monoclinic CsNbO₈P₂ in No. 14 was studied in DFT-r2SCAN, where its mean Bader charge on cesium atoms equals 0.93 e, its mean Bader charge on niobium atoms equals 2.89 e, its mean Bader charge on phosphorus atoms equals 3.88 e and its mean Bader charge on oxygen atoms equals -1.45 e.
La6RuRh2Pt in R3 was studied in DFT-r2SCAN, where its principal component of the electric field gradient at the ruthenium site equals -5.08 ×10²¹ V/m², its EFG asymmetry parameter η at the Ru site equals 0.00, its size of the Ru NMR quadrupolar coupling CQ equals 56.6 MHz and its highest-frequency Ru NQR line equals 17.0 MHz.
orthorhombic Zn₅MgLa in No. 62 was studied in DFT-r2SCAN, where its n(La 5d) per atom summed over filled states equals 3.3, its lanthanum 5d band centre (filled states only, Fermi level at zero) equals -2.14 eV, its n(La 4f) per atom summed over filled states equals 0.2, its lanthanum 4f band centre (filled states only, Fermi level at zero) equals -1.45 eV, its n(Zn 3d) per atom summed over filled states equals 10 and its zinc 3d band centre (filled states only, Fermi level at zero) equals -7.58 eV.
Within DFT-HSE06, NiPdF2 in R-3m is found to have a calculated VBM–CBM gap of 0.00 eV.
monoclinic Mn₉Mo₂Hf in No. 8 was studied in DFT-r2SCAN, where its shortest Mn–Mn distance equals 2.37 Å, its distance between the nearest molybdenum and manganese atoms equals 2.68 Å and its distance between the nearest hafnium and manganese atoms equals 2.81 Å.
Within r²SCAN + spin-orbit coupling, rhombohedral CsIClF in No. 160 is found to have a spin-splitting energy ΔE (VB) of 0.00 meV and a spin-orbit-induced spin splitting in the conduction band of 1 meV.
Within r²SCAN+rVV10, K3Ce3PaSe8 in R-3m is found to have an electron mass m* in the basal (ab) plane of 18 m_0.
Within DFT-r2SCAN, orthorhombic ZnAg₂Ca in No. 63 is found to have a hyperbolic bandwidth of 0.00 eV and a mean imaginary dielectric constant ε₂ due to interband transitions at wavelengths of 800 to 2500 nm of 43.